We ran HSE06 ΔSCF on r2SCAN+rVV10 geometries on an O atom (bonded to Mo, and to Al of the surface; one of 2 alike) of intact adsorbed MoO2Cl2 on AlN(0001) surface with three F atoms per four surface Al atoms (coverage 1.00 per nm²) (remark: not checked against measurements; the slab has an unscreened polarization field; a bond of the surface opens) and found that its chemical shift ΔE_b of the oxygen 1s binding energy relative to oxygen bonded to molybdenum in MoO₂Cl₂ vapour is 0.29 eV.